Calculated properties

amorphous InGaZnO4 (cooled at 270 K/ps), O atom (bonded to 3 In and 1 Ga; 2.61 Å from the defect) at interstitial H (charge -1; as a hydroxyl; nearest metals Ga at 2.2 Å, In at 2.6 Å, In at 2.6 Å, Zn at 2.9 Å and In at 3.4 Å) by LAK on r²SCAN geometries (remark: such values missed their lab check; a learned potential made the glass; it may ionize in a larger cell; metals trap two of the electrons, and in HSE06 such forms are almost never as stable as charge +1) → ¹⁷O NMR quadrupolar coupling parameter C_Q -1.75 MHz